Computed values

formula  space group  method  result
Ni2AsSe2  P6_3/mmc  r2SCAN+rVV10  interband ε_2 at 0.5 eV 44; interband ε_2 at 0.75 eV 37; interband ε_2 at 1 eV 49; interband ε_2 at 1.25 eV 28; interband ε_2 at 1.5 eV 24; interband ε_2 at 2 eV 26
CoGaAl2  Cmcm  DFT (r2SCAN)  wavelength at the reflectance minimum 570 nm; reflectivity at the dip 52 %